With HISS, we obtain for the (010) facet of Cd3SeTe2 (Cc) (d_slab = 20.2 Å) an electron affinity of 4.04 eV. With HSE06, we obtain for the (001) surface of YS2 (P21/c) (15.4 Å film) an electron affinity of 3.70 eV. Calculations on the (110) facet of ordered Hg0.5Zn0.5Te (I-42d) (d_slab = 13.4 Å) with MS-B86bl yield an electron affinity of 4.01 eV. With HSE06, we obtain for the (11-20) facet of ordered Mg0.5Cd0.25Zn0.25Se (P3m1) (d_slab = 8.3 Å) an electron affinity of 3.47 eV.